Relaxed structures from a DFT study of interstitial Zr at the Lomer edge dislocation in Si (Fd-3m)

They can include metastable forms and reference structures, such as a clean host or a free molecule. Learned potentials proposed many of the starting structures, and made any amorphous part.

The defect in the dipole's cell (Si560Zr), relaxed in r2SCAN:
561
Lattice="19.118 -19.3038 -1.9265 19.1181 19.3038 1.9234 0 0 15.3992" pbc="T T T"
Si 19.23 -17.236 0.002
Si 21.239 -15.858 -0.001
Si 17.457 -15.784 0.022
Si 15.891 -11.684 0
Si 19.633 -11.73 0
Si 23.465 -11.731 -0.002
Si 12.123 -11.569 -0.002
Si 25.439 -10.37 -0.002
Si 14.044 -10.302 -0.001
Si 17.778 -10.321 -0.001
Si 21.55 -10.339 -0.002
Si 8.271 -6.481 0
Si 12.105 -6.48 -0.001
Si 15.806 -6.318 -0.001
Si 19.496 -6.201 -0.002
Si 23.341 -6.185 -0.003
Si 27.249 -6.094 -0.003
Si 31.25 -6.005 -0.003
Si 10.188 -5.243 -0.001
Si 6.492 -5.029 -0.001
Si 13.883 -5.027 -0.001
Si 17.55 -4.817 -0.002
Si 21.349 -4.809 -0.002
Si 25.212 -4.759 -0.002
Si 29.167 -4.685 -0.002
Si 33.353 -4.729 -0.003
Zr 29.557 -1.574 -0.003
Si 9.004 -1.247 -0.001
Si 11.381 -1.246 -0.001
Si 5.431 -0.763 0
Si 14.957 -0.761 -0.002
Si 1.58 -0.699 0
Si 18.818 -0.705 -0.002
Si 22.677 -0.662 -0.002
Si 26.598 -0.573 -0.002
Si 35.965 -0.642 -0.003
Si 32.371 -0.411 -0.003
Si 31.803 -1.761 1.792
Si 18.875 -18.584 1.923
Si 17.614 -14.451 1.945
Si 21.406 -14.489 1.926
Si 19.555 -13.083 1.934
Si 23.401 -13.131 1.925
Si 15.829 -12.995 1.925
Si 10.19 -9.024 1.924
Si 14.039 -9.019 1.925
Si 17.77 -8.988 1.925
Si 21.535 -8.955 1.926
Si 25.423 -8.947 1.932
Si 29.301 -8.914 1.921
Si 8.261 -7.757 1.924
Si 12.118 -7.754 1.924
Si 15.88 -7.629 1.925
Si 19.609 -7.564 1.925
Si 23.447 -7.573 1.928
Si 27.338 -7.503 1.934
Si 10.191 -3.997 1.924
Si 6.591 -3.729 1.925
Si 13.791 -3.727 1.924
Si 17.354 -3.461 1.924
Si 21.151 -3.441 1.923
Si 25.028 -3.358 1.91
Si 33.557 -3.309 1.892
Si 29.05 -3.224 1.939
Si 8.506 -2.48 1.924
Si 11.875 -2.479 1.925
Si 5.005 -2.097 1.925
Si 15.377 -2.095 1.924
Si 19.153 -2.05 1.924
Si 22.972 -2.02 1.923
Si 35.635 -2.01 1.918
Si 26.896 -1.936 1.926
Si 7.949 1.9 1.925
Si 12.441 1.901 1.925
Si 3.96 2.029 1.926
Si 16.436 2.028 1.924
Si 20.291 2.059 1.925
Si 24.081 2.103 1.932
Si 27.651 2.42 1.925
Si 31.029 2.445 1.934
Si 10.195 3.12 1.925
Si 6.058 3.351 1.925
Si 14.334 3.351 1.925
Si 18.277 3.444 1.924
Si 22.101 3.467 1.929
Si 25.723 3.682 1.912
Si 32.942 3.719 1.925
Si 29.33 3.954 1.911
Si 8.255 7.491 1.924
Si 12.127 7.497 1.924
Si 16.033 7.58 1.924
Si 19.876 7.564 1.924
Si 23.617 7.608 1.921
Si 27.383 7.729 1.922
Si 10.188 8.938 1.924
Si 14.054 8.948 1.924
Si 17.954 8.962 1.924
Si 21.729 8.975 1.922
Si 25.46 8.996 1.922
Si 29.31 9 1.922
Si 23.686 12.984 1.923
Si 16.117 13.141 1.924
Si 19.986 13.106 1.924
Si 18.13 14.504 1.924
Si 21.94 14.485 1.923
Si 34.617 2.178 1.975
Si 19.216 -17.243 3.849
Si 21.228 -15.862 3.849
Si 12.119 -11.571 3.85
Si 14.041 -10.303 3.85
Si 8.271 -6.481 3.85
Si 12.107 -6.479 3.849
Si 15.811 -6.316 3.85
Si 19.508 -6.196 3.849
Si 23.37 -6.165 3.849
Si 31.278 -6.011 3.831
Si 10.188 -5.243 3.849
Si 6.492 -5.029 3.849
Si 13.886 -5.027 3.849
Si 17.558 -4.816 3.849
Si 21.367 -4.806 3.849
Si 25.253 -4.735 3.847
Si 33.347 -4.707 3.823
Si 9.002 -1.247 3.849
Si 11.381 -1.246 3.85
Si 14.961 -0.762 3.849
Si 35.939 -0.658 3.846
Si 32.039 -0.528 3.806
Si 7.554 0.549 3.85
Si 12.83 0.55 3.85
Si 16.766 0.674 3.849
Si 20.634 0.715 3.85
Si 28.14 1.193 3.849
Si 10.194 4.582 3.85
Si 14.212 4.75 3.85
Si 18.103 4.814 3.849
Si 25.621 4.993 3.838
Si 33.018 5.019 3.85
Si 29.318 5.208 3.838
Si 12.153 6.048 3.849
Si 16.103 6.177 3.849
Si 23.691 6.289 3.843
Si 27.399 6.449 3.843
Si 31.23 6.46 3.846
Si 21.728 10.311 3.848
Si 25.459 10.28 3.848
Si 14.054 10.387 3.846
Si 17.957 10.352 3.85
Si 16.042 11.743 3.848
Si 19.886 11.738 3.849
Si 23.618 11.671 3.848
Si 12.121 11.839 3.841
Si 22.144 15.841 3.848
Si 18.344 15.878 3.844
Si 20.348 17.258 3.846
Si 17.415 -15.826 3.853
Si 15.888 -11.684 3.85
Si 19.635 -11.725 3.856
Si 23.464 -11.733 3.853
Si 25.438 -10.373 3.855
Si 17.776 -10.322 3.85
Si 21.551 -10.337 3.854
Si 27.315 -6.042 3.852
Si 29.278 -4.592 3.876
Si 5.424 -0.764 3.851
Si 1.564 -0.704 3.85
Si 18.825 -0.706 3.85
Si 22.691 -0.666 3.852
Si 26.626 -0.554 3.85
Si 3.622 0.674 3.85
Si 24.503 0.763 3.853
Si 34.147 0.791 3.857
Si 30.527 1.211 3.851
Si 6.177 4.748 3.85
Si 21.918 4.819 3.852
Si 8.234 6.046 3.85
Si 19.969 6.2 3.85
Si 31.596 -1.876 5.744
Si 18.863 -18.589 5.773
Si 17.596 -14.472 5.773
Si 21.401 -14.493 5.774
Si 19.543 -13.097 5.774
Si 23.397 -13.135 5.774
Si 15.826 -12.998 5.774
Si 10.189 -9.023 5.774
Si 14.039 -9.018 5.774
Si 17.772 -8.986 5.774
Si 21.545 -8.945 5.773
Si 25.437 -8.932 5.776
Si 29.309 -8.907 5.769
Si 8.26 -7.757 5.774
Si 12.118 -7.754 5.774
Si 15.881 -7.628 5.774
Si 19.613 -7.562 5.774
Si 23.459 -7.562 5.774
Si 27.358 -7.479 5.778
Si 10.19 -3.996 5.774
Si 6.585 -3.728 5.774
Si 13.797 -3.725 5.774
Si 17.372 -3.459 5.773
Si 21.194 -3.435 5.773
Si 25.14 -3.34 5.773
Si 33.478 -3.335 5.766
Si 29.313 -3.086 5.768
Si 8.503 -2.48 5.774
Si 11.877 -2.479 5.774
Si 4.994 -2.099 5.774
Si 15.387 -2.096 5.773
Si 19.179 -2.051 5.774
Si 23.034 -2.019 5.774
Si 35.586 -2.012 5.768
Si 27.038 -1.899 5.773
Si 7.946 1.9 5.775
Si 12.441 1.901 5.774
Si 3.951 2.027 5.776
Si 16.437 2.028 5.774
Si 20.292 2.058 5.774
Si 24.089 2.097 5.775
Si 34.554 2.114 5.778
Si 27.63 2.448 5.765
Si 31.013 2.46 5.77
Si 10.193 3.12 5.775
Si 6.053 3.349 5.775
Si 14.334 3.351 5.775
Si 18.278 3.443 5.774
Si 22.105 3.461 5.775
Si 25.708 3.698 5.769
Si 32.932 3.713 5.772
Si 29.317 3.967 5.767
Si 8.257 7.493 5.775
Si 12.128 7.498 5.774
Si 16.032 7.582 5.774
Si 19.875 7.566 5.775
Si 23.62 7.604 5.77
Si 27.383 7.725 5.771
Si 10.19 8.941 5.774
Si 14.053 8.951 5.772
Si 17.954 8.963 5.775
Si 21.731 8.972 5.772
Si 25.461 8.993 5.772
Si 29.308 8.999 5.773
Si 23.685 12.984 5.773
Si 19.984 13.107 5.773
Si 16.114 13.155 5.767
Si 18.126 14.506 5.768
Si 21.938 14.485 5.773
Si 19.216 -17.244 7.696
Si 21.227 -15.864 7.696
Si 17.414 -15.827 7.692
Si 15.888 -11.684 7.697
Si 19.637 -11.724 7.691
Si 23.467 -11.73 7.696
Si 12.119 -11.571 7.697
Si 25.442 -10.367 7.697
Si 14.041 -10.303 7.698
Si 17.777 -10.322 7.697
Si 21.554 -10.335 7.694
Si 8.272 -6.481 7.699
Si 12.108 -6.478 7.698
Si 15.815 -6.315 7.698
Si 19.515 -6.194 7.697
Si 23.383 -6.162 7.698
Si 27.342 -6.022 7.697
Si 31.277 -6.014 7.697
Si 10.189 -5.242 7.699
Si 6.491 -5.029 7.699
Si 13.889 -5.027 7.698
Si 17.563 -4.816 7.698
Si 21.378 -4.805 7.698
Si 25.273 -4.737 7.697
Si 33.345 -4.726 7.697
Si 29.311 -4.552 7.697
Si 9.001 -1.247 7.698
Si 11.38 -1.245 7.699
Si 5.418 -0.765 7.699
Si 14.964 -0.762 7.698
Si 1.553 -0.707 7.699
Si 18.831 -0.707 7.698
Si 22.704 -0.666 7.698
Si 35.92 -0.663 7.696
Si 26.651 -0.547 7.697
Si 31.983 -0.544 7.696
Si 7.551 0.548 7.699
Si 12.832 0.549 7.699
Si 3.615 0.672 7.699
Si 16.77 0.673 7.698
Si 20.641 0.713 7.698
Si 24.516 0.763 7.698
Si 34.118 0.776 7.696
Si 28.129 1.225 7.697
Si 30.514 1.232 7.697
Si 10.194 4.583 7.699
Si 6.176 4.748 7.699
Si 14.211 4.751 7.699
Si 18.102 4.815 7.699
Si 21.919 4.817 7.698
Si 25.613 5 7.697
Si 33.018 5.014 7.697
Si 29.312 5.211 7.697
Si 8.234 6.046 7.7
Si 12.153 6.05 7.699
Si 16.102 6.179 7.699
Si 19.969 6.199 7.699
Si 23.686 6.293 7.698
Si 27.395 6.451 7.698
Si 31.229 6.455 7.697
Si 21.729 10.31 7.698
Si 25.459 10.277 7.698
Si 14.055 10.391 7.695
Si 17.954 10.357 7.697
Si 19.887 11.738 7.697
Si 23.618 11.67 7.698
Si 12.128 11.847 7.693
Si 16.039 11.752 7.694
Si 22.127 15.841 7.698
Si 18.305 15.872 7.697
Si 20.322 17.254 7.697
Si 18.875 -18.584 9.622
Si 17.613 -14.452 9.6
Si 21.405 -14.491 9.618
Si 19.554 -13.084 9.611
Si 23.4 -13.134 9.618
Si 15.829 -12.996 9.621
Si 10.191 -9.024 9.623
Si 14.041 -9.018 9.622
Si 17.773 -8.987 9.621
Si 21.542 -8.95 9.62
Si 25.436 -8.933 9.618
Si 29.308 -8.908 9.625
Si 8.261 -7.757 9.624
Si 12.119 -7.754 9.623
Si 15.882 -7.629 9.622
Si 19.614 -7.563 9.621
Si 23.456 -7.566 9.62
Si 27.358 -7.48 9.616
Si 10.19 -3.996 9.623
Si 6.585 -3.728 9.623
Si 13.797 -3.725 9.623
Si 17.372 -3.46 9.622
Si 21.194 -3.435 9.622
Si 25.14 -3.34 9.621
Si 33.477 -3.335 9.628
Si 29.313 -3.086 9.626
Si 8.503 -2.48 9.623
Si 11.877 -2.479 9.623
Si 4.994 -2.099 9.624
Si 15.387 -2.096 9.623
Si 19.179 -2.051 9.622
Si 23.034 -2.02 9.621
Si 35.586 -2.013 9.624
Si 27.038 -1.898 9.621
Si 31.596 -1.876 9.649
Si 7.946 1.899 9.623
Si 12.441 1.901 9.623
Si 3.951 2.026 9.623
Si 16.437 2.028 9.622
Si 20.292 2.058 9.622
Si 24.088 2.097 9.62
Si 34.554 2.114 9.614
Si 27.63 2.448 9.628
Si 31.013 2.459 9.625
Si 10.194 3.12 9.623
Si 6.053 3.349 9.623
Si 14.334 3.351 9.623
Si 18.278 3.443 9.623
Si 22.105 3.461 9.622
Si 25.708 3.698 9.626
Si 32.932 3.712 9.622
Si 29.317 3.967 9.627
Si 8.259 7.497 9.623
Si 12.128 7.501 9.623
Si 16.031 7.584 9.624
Si 19.873 7.568 9.622
Si 23.619 7.605 9.625
Si 27.383 7.725 9.624
Si 10.192 8.947 9.623
Si 14.053 8.956 9.623
Si 17.952 8.967 9.623
Si 21.73 8.973 9.624
Si 25.461 8.993 9.624
Si 29.308 8.999 9.622
Si 23.684 12.985 9.622
Si 16.116 13.147 9.624
Si 19.983 13.107 9.623
Si 18.122 14.502 9.623
Si 21.935 14.484 9.623
Si 19.23 -17.237 11.544
Si 21.238 -15.858 11.546
Si 17.456 -15.785 11.523
Si 15.891 -11.684 11.546
Si 19.632 -11.731 11.543
Si 23.464 -11.734 11.542
Si 12.123 -11.569 11.548
Si 25.437 -10.373 11.539
Si 14.044 -10.302 11.547
Si 17.778 -10.322 11.546
Si 21.549 -10.341 11.543
Si 8.272 -6.481 11.548
Si 12.107 -6.479 11.547
Si 15.812 -6.316 11.547
Si 19.508 -6.197 11.545
Si 23.369 -6.167 11.545
Si 27.315 -6.043 11.542
Si 10.189 -5.242 11.548
Si 6.492 -5.029 11.548
Si 13.887 -5.027 11.547
Si 17.558 -4.817 11.547
Si 21.367 -4.806 11.546
Si 25.253 -4.736 11.547
Si 29.278 -4.592 11.518
Si 9.002 -1.247 11.548
Si 11.381 -1.246 11.548
Si 5.424 -0.764 11.548
Si 14.961 -0.762 11.547
Si 1.563 -0.704 11.548
Si 18.825 -0.706 11.546
Si 22.691 -0.667 11.544
Si 35.939 -0.659 11.546
Si 26.626 -0.554 11.545
Si 7.554 0.549 11.548
Si 12.831 0.549 11.548
Si 3.622 0.673 11.548
Si 16.766 0.674 11.547
Si 20.634 0.714 11.546
Si 24.503 0.763 11.543
Si 34.147 0.791 11.536
Si 28.14 1.193 11.544
Si 30.527 1.211 11.543
Si 10.195 4.583 11.547
Si 6.178 4.748 11.546
Si 14.212 4.751 11.548
Si 18.102 4.815 11.547
Si 21.918 4.819 11.544
Si 33.017 5.019 11.543
Si 8.235 6.046 11.547
Si 12.153 6.05 11.547
Si 16.102 6.179 11.548
Si 19.969 6.201 11.546
Si 31.229 6.459 11.547
Si 21.727 10.312 11.548
Si 25.458 10.28 11.547
Si 19.885 11.74 11.549
Si 23.617 11.672 11.547
Si 22.127 15.842 11.548
Si 18.305 15.872 11.549
Si 20.322 17.254 11.548
Si 31.278 -6.011 11.563
Si 33.347 -4.707 11.571
Si 32.039 -0.528 11.587
Si 25.62 4.994 11.556
Si 29.317 5.208 11.555
Si 23.69 6.289 11.552
Si 27.398 6.449 11.551
Si 14.055 10.39 11.552
Si 17.954 10.356 11.55
Si 12.127 11.847 11.554
Si 16.039 11.751 11.553
Si 34.617 2.177 13.418
Si 18.895 -18.577 13.473
Si 17.606 -14.461 13.472
Si 21.407 -14.489 13.472
Si 19.55 -13.09 13.472
Si 23.401 -13.131 13.471
Si 15.831 -12.994 13.473
Si 10.19 -9.023 13.473
Si 14.041 -9.018 13.472
Si 17.77 -8.988 13.471
Si 21.535 -8.956 13.469
Si 25.422 -8.948 13.462
Si 29.301 -8.915 13.473
Si 8.261 -7.756 13.473
Si 12.119 -7.754 13.473
Si 15.881 -7.628 13.472
Si 19.609 -7.564 13.47
Si 23.446 -7.573 13.466
Si 27.338 -7.503 13.46
Si 10.191 -3.997 13.473
Si 6.591 -3.729 13.474
Si 13.791 -3.727 13.473
Si 17.354 -3.462 13.472
Si 21.151 -3.441 13.472
Si 25.027 -3.359 13.484
Si 33.557 -3.309 13.502
Si 29.05 -3.224 13.455
Si 8.507 -2.48 13.473
Si 11.875 -2.48 13.473
Si 5.005 -2.097 13.474
Si 15.377 -2.095 13.472
Si 19.154 -2.05 13.472
Si 22.973 -2.02 13.472
Si 35.634 -2.009 13.474
Si 26.896 -1.936 13.468
Si 7.949 1.9 13.472
Si 12.441 1.901 13.473
Si 3.96 2.029 13.472
Si 16.436 2.028 13.472
Si 20.29 2.059 13.471
Si 24.081 2.103 13.463
Si 27.651 2.42 13.468
Si 31.029 2.445 13.461
Si 10.195 3.121 13.472
Si 6.058 3.351 13.472
Si 14.334 3.352 13.472
Si 18.277 3.444 13.472
Si 22.1 3.467 13.467
Si 25.723 3.682 13.482
Si 32.942 3.719 13.469
Si 29.329 3.954 13.483
Si 8.256 7.493 13.472
Si 12.128 7.497 13.473
Si 16.032 7.581 13.474
Si 19.876 7.564 13.472
Si 23.617 7.608 13.473
Si 27.383 7.729 13.473
Si 10.19 8.941 13.473
Si 14.053 8.951 13.475
Si 17.954 8.962 13.473
Si 21.729 8.975 13.473
Si 25.46 8.996 13.473
Si 29.31 9 13.472
Si 23.684 12.985 13.472
Si 19.983 13.108 13.474
Si 16.114 13.155 13.48
Si 18.126 14.506 13.478
Si 21.937 14.485 13.474
Si 31.803 -1.761 13.601
Si 7.558 0.55 15.398
Si 12.829 0.55 15.398
Si 3.632 0.678 15.399
Si 16.762 0.675 15.398
Si 20.625 0.717 15.397
Si 24.474 0.791 15.397
Si 34.307 0.967 15.396
Si 28.162 1.177 15.396
Si 30.604 1.193 15.397
Si 10.195 4.582 15.398
Si 6.177 4.748 15.398
Si 14.212 4.75 15.398
Si 18.103 4.814 15.398
Si 21.921 4.816 15.398
Si 25.619 4.998 15.397
Si 33.024 5.017 15.396
Si 29.317 5.215 15.397
Si 8.234 6.045 15.398
Si 12.153 6.048 15.398
Si 16.103 6.177 15.398
Si 19.971 6.198 15.398
Si 23.688 6.291 15.397
Si 27.397 6.452 15.397
Si 31.235 6.458 15.396
Si 21.728 10.312 15.397
Si 25.458 10.281 15.397
Si 14.054 10.387 15.401
Si 17.957 10.352 15.398
Si 16.042 11.743 15.399
Si 19.886 11.739 15.398
Si 23.617 11.672 15.397
Si 12.121 11.838 15.407
Si 22.144 15.842 15.398
Si 18.343 15.878 15.402
Si 20.348 17.258 15.4
